transition-state theory on ωB97M-V//r2SCAN+rVV10 gives the reaction O-H* + HfCp2Me2 → O-Hf(C5H5)2Me* + CH4 (HfCp2Me2 = bis(cyclopentadienyl)dimethylhafnium) on methylated a-SiO2 (SiOCH model) with 2.8 Si-CH3 and 1.4 OH per nm² (surface cell area 1.45 nm², p = 10 Pa) (remark: not checked against measurements; one patch of a glass that a learned potential made; the slab may have a lower form) an Ea for desorption of the gaseous product (Arrhenius, 250 °C) of 0.07 eV and a log10 k in s⁻¹ for the product desorption step at 250 °C of 11.8.